O-centered Hf₂O dangling bond near the monolayer MoS2–amorphous HfO2 interface after H addition, 1.2 angstroms inside the HfO2 (amorphous) from interface 2 by r2SCAN+rVV10 (remark: one site in one model; a lower structure may be missing; not checked against measurements) → ΔE_pass vs. H2 molecules, Fermi level at the monolayer MoS2 midgap (exothermic < 0) -1.70 eV
cadmium telluride (CdTe), phosphorus–phosphorus complex (P_Te–P_Te), charge +1, C2v symmetry, local vibrational mode: the 3rd highest of 5, shared by the defect's P and P by RPBE at r2SCAN's lattice → ω_harm (64-site cell, 1 k-point) 253 1/cm
isolated Cr adatom on Ag(111) by transition-state theory on r2SCAN+rVV10 (remark: this method missed its lab check on barriers; only a scale, as the barrier is under 3 kT) → jump rate per path along the easiest diffusion direction at 25 °C 3.2e+11 s⁻¹, jump rate per path along the easiest diffusion direction at 100 °C 4.4e+11 s⁻¹, jump rate per path along the easiest diffusion direction at 250 °C 6.4e+11 s⁻¹, jump rate per path along the easiest diffusion direction at 400 °C 7.8e+11 s⁻¹
reaction AlH(acac)* → Al(acac)* + H* on Al/Cu-terminated θ-CuAl2(101), acac: acetylacetonate by r2SCAN+rVV10//rev-vdW-DF2 (remark: the same calculation in rev-vdW-DF2 missed its lab check) → Ea from the adsorbed reactant 0.60 eV
tetragonal hafnium silicate (HfSiO4) (I4_1/amd), titanium–fluorine complex (Ti_Hf–F_O), charge -1, spin 1, about Cs symmetry, nucleus: Ti with 7 O at 2.11 to 2.36 Å, part of the defect and with the most spin by r2SCAN on HSE06 geometries → local spin population from Voronoi analysis 1.691 electrons
rhombohedral PZT 50/50 (Pb2ZrTiO6) (R3m), substitutional silver on the titanium site by r2SCAN with HSE06 band edges → highest stable defect charge state 1 e, minimum stable charge state -3 e
(V_O + N) near the interface of GaN(0001) with overlying Al2O3, 0.8 Å from the Ga-face GaN (0001) interface (interface 1) into the amorphous Al2O3 by HSE06 (remark: one site in one model; this method missed its lab check) → Fermi-contact term A_iso for N-14, atom of highest spin density, q = 0 29.1 MHz
S vacancy near the a-Al2O3/monolayer-MoS2 interface, 1.5 Å into the monolayer MoS2 from interface 1, at a site bonded to 3 Mo, Fermi level at the VBM of monolayer MoS2, against orthorhombic S8 by HISS (remark: one site in one model; a broken-symmetry spin state; not checked against measurements) → ΔHf (q = -1) 4.32 eV
monoclinic BiSbTe3 (P2/m), substitutional carbon on the antimony site, chemically ordered alloy by HSE06 (remark: this method missed its lab check) → highest stable defect charge state 1 e, minimum stable charge state -1 e
aqueous conversion of [VO(C2H3O2)(H2O)4]⁺ (distorted octahedral, doublet, ligand bound by 1 carboxyl O) to [VO(C2H3O2)(H2O)3]⁺ (square pyramidal, doublet, ligand bound by 1 carboxyl O), balanced by liquid water; ligand, in any protonation state: acetate by r2SCAN-D4/SMD//B3LYP-D4 with no outer waters (remark: not checked against measurements) → standard Gibbs energy change (ΔG°, 25 °C) 9.7 kJ mol⁻¹
surface reaction HCOOH(ads) → HCO(ads) + OH(ads) on CH2CHCH2-covered Ru(0001) (2.9 CH2CHCH2 per nm²), periodic surface cell of 1.02 square nanometres by harmonic transition-state theory on rev-vdW-DF2 (remark: this method missed its lab check on clean surfaces' barriers; any barrier to entering the layer is left out) → log10 of the unblocked reaction probability per gas-surface encounter at 300 °C (no blocking by the layer) -0.1
gallium nitride (GaN), beryllium–phosphorus complex (Be_i–P_N), charge +2, Cs symmetry, local vibrational mode: the 4th highest of 6, in a phonon gap by r²SCAN → angle of the mode eigenvector to the crystallographic c axis at the defect's beryllium atom 9 deg
7 at.% F-doped silica glass (SiOF) modeled as Si36F8O68, reaction Si-O + H2S → Si-SH + H-O of one molecule with one Si-O bond, at one Si–O–Si linkage of 128°, 1.63 Å breaking bond selected for a low-energy final state, target Si bonded to 4 O, leaving O to 2 Si by transition-state theory on r2SCAN+rVV10 (remark: not checked against measurements; the glass is a bond-switching model; may be several orders of magnitude too high; rough, as the saddle's unstable mode wasn't resolved; no tunnelling or back reaction) → base-10 logarithm of the unimolecular rate constant in s⁻¹ for reaction of the pre-reactive complex at 25 °C -36.0, log10(r/s⁻¹) for the per-bond rate r at 25 °C and an equilibrium gas pressure of 1 bar -45.3
reactant complex of the gas-phase abstraction Si(CH3)3(N(CH3)2) + O → Si(CH3)3(N(CH2)(CH3)) + OH, multiplicity = 3 by PBE0-D3(BJ)//ωB97X-D3(BJ) (remark: not checked against measurements) → enthalpy at 298 K with respect to the infinitely separated reactants -40.8 kJ mol⁻¹
cubic purple plague (AuAl2) (Fm-3m), isolated [110] nanowire with a diameter of 1.49 nm, made, 41-atom Al27Au14 repeat unit by RPBE on rescaled r2SCAN geometries (remark: this method missed its lab check on elements' work functions; partly reconstructed from the ideal cut) → electron work function 4.11 eV
reaction Ru(Me-amd)2(CO)2* → Ru(CH3NC(CH3)NCH2)(Me-amd)(CO)2* + H* on Al-terminated RuAl(100) precovered with 4.3 C2H5 per nm², 1.61 nm² cell, Me-amd: N,N'-dimethylacetamidinate by harmonic transition-state theory on r2SCAN+rVV10//rev-vdW-DF2 (remark: the same calculation in rev-vdW-DF2 missed its lab check on clean surfaces' barriers; may be too fast, as any rise to the separated fragments isn't counted) → log10(kf/s⁻¹) at 200 °C -4.5, log10(kf/s⁻¹) at 300 °C -2.1, log10(kf/s⁻¹) at 400 °C -0.4, log10 of the unblocked reaction probability per gas-surface encounter at 300 °C (no blocking by the layer) -12.8